compound	space group	case	method	remark	conduction band minimum below the vacuum level [eV]
Li5NBr2	Immm	(010) surface, 9.0 Å film	GGA-PBEsol	-	1.78
post-perovskite calcium tin oxide	-	(110)-oriented surface, film thickness 12.0 Å	HSE	-	3.35
rhombohedral Al₃In₂P₄Sb	No. 160	(112̄0)-oriented surface, film thickness 4.1 Å	GGA-PBEsol	-	3.75
trigonal CdMgSe₃Zn	No. 156	(112̄0)-oriented surface, film thickness 10.4 Å	HISS	-	3.60
cubic titanium diselenide (TiSe₂)	No. 227	(001)-oriented surface, film thickness 10.0 Å	HSE	-	5.34
BaZnGe	-	(11-20) film, about 9 Å thick, with Sr for the outermost Ba	GGA-PBEsol	-	3.47
orthorhombic AsIn₅P₂Sb₂	No. 44	(100)-oriented surface, film thickness 6.5 Å	r²SCAN	-	4.40
tetragonal GaN₄PZn₂	No. 82	(100)-oriented surface, film thickness 6.7 Å	HSE	doubtful: the cell's symmetry or starting geometry may have kept it from a lower structure	5.47
monoclinic CdO₃Zn₂	No. 9	(010)-oriented surface, film thickness 10.1 Å	r2SCAN+D4	-	4.70
cubic F₆Fr₂LuRb	No. 225	(110)-oriented surface, film thickness 10.2 Å	vdW-DF2	-	2.72
Mg2SeTe	R-3m	(11-20) surface, 10.0 Å film	sX-LDA	-	4.50
Pb3SnSe2Te2	Cm	(010) surface, 11.0 Å film	r²SCAN	-	3.86
monoclinic Pb₄SSe₃	No. 11	(100)-oriented surface, film thickness 8.6 Å	WC	-	3.52
Ga3AlP3As	Pmm2	(010) surface, 9.7 Å film	r²SCAN	-	4.33
rhombohedral Cl₆NaTl₂Y	No. 148	(112̄0)-oriented surface, film thickness 15.0 Å	HSE	-	2.84
In2GaP2As	Cm	(010) surface, 6.1 Å film	HSE	-	4.42
Sn3Ge2Se10	C2/m	sheet, 2 layers	r2SCAN+D3(BJ)	-	5.60
hexagonal Br₃RbV	No. 194	(101̄0)-oriented surface, film thickness 12.7 Å	r²SCAN	-	1.90
tetragonal AlBi₂In	No. 122	(110)-oriented surface, film thickness 7.0 Å	HSE	-	4.13
In2SeS	P63mc	sheet, 2 layers	rVV10	-	4.94
orthorhombic bismuth oxysulfide (Bi₂O₂S)	No. 58	(001)-oriented surface, film thickness 7.6 Å	HSE	-	2.96
Ga2AlBAs4	Cm	(010) surface, 9.6 Å film	HSE	-	4.20
monoclinic Cd₂HgSe₂Te	No. 8	(010)-oriented surface, film thickness 11.0 Å	SG4	-	4.33
ZnSiO3	Pnc2	(010) surface, 3.6 Å film	r2SCAN+D3(BJ)-ATM	-	3.50
monoclinic O₄TiW	No. 4	(001)-oriented surface, film thickness 5.1 Å	HSE	-	5.55
HgKSe	-	(001)-oriented film, ca. 7 Å thick, in the ordered crystal's own setting	r²SCAN	-	2.14
RbKCdO2	I4mm	(100) surface, 8.0 Å film	LDA	-	1.53
trigonal HgMg₂S₄Zn	No. 156	(112̄0)-oriented surface, film thickness 8.0 Å	PBEsol+D3(BJ)	-	3.77
trigonal C₄Hf₂SiTi	No. 156	(112̄0)-oriented surface, film thickness 8.5 Å	HSE	-	2.47
orthorhombic AlGa₄PSb₄	No. 44	(100)-oriented surface, film thickness 8.5 Å	HSE	-	3.98
orthorhombic OSr₂Te	No. 63	(110)-oriented surface, film thickness 12.2 Å	HSE	-	2.32
monoclinic Ga₂GeMgO₆	No. 15	(100)-oriented surface, film thickness 8.3 Å	r2SCAN+D3(BJ)	-	4.46